KNiO2 in C2/m | r2SCAN+U | atomic volume: 11.8 Å3/atom
Zr2SiN4 in Fddd, #70 | PET-MAD, harmonic, on a structure that the potential relaxed and DFT didn't | lowest Γ-point optical phonon frequency from a machine-learned potential (negative if imaginary): 134 1/cm | highest Γ-point phonon frequency without LO-TO splitting (machine-learning potential): 875 1/cm | MLIP-predicted frequency of the softest cell-doubling mode (negative for an unstable mode): 94 1/cm | largest imaginary phonon frequency from a machine-learning potential (given as negative, 0 if none): 0 1/cm | MLIP maximum phonon frequency: 907 1/cm | mean phonon frequency ⟨ω⟩ (MLIP): 452 1/cm
MgSrOS in Cmcm, #63 | r2SCAN meta-GGA | density: 3.61 g/cc | atomisation energy per atom: 4.77 eV per atom
K2TlBi2F10 (potassium thallium bismuth fluoride) in Pmmm, #47 | r2SCAN meta-GGA | formation energy from the elements: -2.61 eV per atom
intermetallic CoIr in P-6m2, #187, (0001) surface | r2SCAN meta-GGA | E_surf: 2.22 J/m^2
ZnCr2ZrSe6 (zinc chromium zirconium selenide) in Pmc2_1, #26 | r2SCAN+rVV10 | formation energy from the elements: -1.06 eV per atom
Zr2AgB3 (zirconium silver boride) in P-3m1, #164, (0001) surface | r2SCAN meta-GGA | work function: 3.40 eV
Er2Mn3Ru4B6 in R-3m | r2SCAN meta-GGA | E(lowest collinear) − E(noncollinear): 0.0 meV per magnetic atom | non-collinear energy gain ΔE at fixed cell and atomic positions: 12.4 meV per magnetic atom | E(lowest coplanar or collinear) − E(noncoplanar): 0.0 meV per magnetic atom | stabilisation energy of the lowest-energy order found (collinear or non-collinear) with respect to the candidate's own magnetic order: 8.5 meV per magnetic atom | E_FM − E_min (minimum over collinear and non-collinear orders): 101 meV per magnetic atom
VTaB2C in P3m1, #156 | r2SCAN meta-GGA | magnetization M: 0.00 μB/atom
NaLiHgGe (sodium lithium mercury germanide) in Pnma, #62 | r2SCAN meta-GGA | formation energy from the elements: -0.27 eV per atom
ZrB3 in P-31m | r2SCAN meta-GGA | density: 5.30 g/cc | signed distance to the hull of all other phases (positive above): 95 meV/atom | atomisation energy per atom: 6.77 eV per atom | DOS(E_F): 0.11 per eV per atom
BeMnAl2O6 (beryllium manganese aluminum oxide) in I4_1/amd, #141 | HSE06 hybrid DFT | calculated minimum vertical gap between the valence and conduction bands: 3.20 eV | density: 4.00 g/cc | signed distance to the hull of all other phases (positive above): 101 meV/atom
Sr3YTiO6 (strontium yttrium titanium oxide) in R-3c, #167 | r2SCAN meta-GGA | magnetization M: 0.00 μB/atom
intermetallic Nb2V4InSn in P4/mmm, #123, (211) surface | r2SCAN meta-GGA | work function: 3.85 eV
Sr3Cu2WO9 (strontium copper tungsten oxide) in P-3m1, #164 | r2SCAN+U | bulk modulus: 157 GPa
Ti8Tc3Ni5 in Pm-3m | r2SCAN meta-GGA | shear elastic modulus: 68 GPa | Young's modulus E: 182 GPa
Cu2Ga5O2N in R-3m | r2SCAN meta-GGA | magnetization M: 0.00 μB/atom
VN in I4/mmm, (001) surface | r2SCAN meta-GGA (remark: perhaps lowered by a distortion) | E_surf: 1.54 J/m^2
Pt4O5 (platinum oxide) in P4_2/m, #84 | r2SCAN meta-GGA | density: 12.63 g/cc | atomisation energy per atom: 4.62 eV per atom | DOS(E_F): 0.433 per eV per atom
intermetallic Ca3Ag4Au3 in P2_1/m, #11 | r2SCAN meta-GGA | density: 8.81 g/cc | signed distance to the hull of all other phases (positive above): 3 meV/atom | atomisation energy per atom: 3.32 eV per atom | DOS(E_F): 0.40 per eV per atom
MnO (manganese oxide) in P6_3/mmc, #194 | r2SCAN+U | formation energy from the elements: -1.91 eV per atom; vs experiment: MnO (cubic, Fm-3m): formation enthalpy -385.1 kJ/mol (298 K)
anti-K2NiF4-type Ba4As2O | r2SCAN+rVV10 | atomic volume: 32.5 Å3/atom
Sc2Be3Sr2B2O11 in I-4m2, #119 | r2SCAN meta-GGA | atomic volume: 10.3 Å3/atom
ZrO2 (zirconium oxide) in C2/c, #15 | r2SCAN meta-GGA | formation energy from the elements: -3.58 eV per atom; vs experiment: ZrO2 (phase not stated): formation enthalpy -1097 kJ/mol (298 K)